With MACE-MPA-0 (machine-learned potential), we obtain for In3AlCa2O8 in Pm, monoclinic (remark: doubtful: the cell and its end members may not have kept one structure) an alloy formation enthalpy from the P21/m parent compounds CaAl2O4 and CaIn2O4 of 38.83 meV/atom.